Simulation summary

Task: estimate the r²SCAN result for BaZnS2 in Pnma, no. 62.
Answer: W_adh with Ag(001) (DFT, r²SCAN) 0.49 J m⁻²